r2SCAN gives stishovite (SiO2) [P42/mnm] (remark: doubtful: it includes the strain energy of another functional's geometry) a structural energy difference relative to the P3121 form of 138.1 meV/atom.